[DFT-HSE06] diamond cubic Si, Va_Si-Se_Si pair, charge -1, spin 1/2, about Cs symmetry, nucleus: Si with 4 Si at 2.36 Å, 4.08 Å from the atom with the most spin, mean of 2 alike (remark: sensitive to the k-mesh): local spin population from Voronoi analysis = 0.016 electrons, s-orbital spin population in the atom's PAW sphere = 0.002 electrons, PAW-sphere p spin population of the atom = 0.006 electrons, integrated d spin density inside the atomic PAW sphere = 0.001 electrons